Calculated properties

At the DFT-PBE level, Li4GeS4 (Pnma) shows an E_form of -1.07 eV per atom.
According to AM05, marcasite-type ruthenium diarsenide has an E_form of -0.42 eV per atom.
At the PBE0 level, Co3Nb (No. 186) shows a m_spin(Nb) of 0.53 μ_B and a m_spin(Co) of 2.16 μ_B.
According to HSE06+D3, antimony selenoiodide (No. 62) has a calculated direct band gap of 2.03 eV.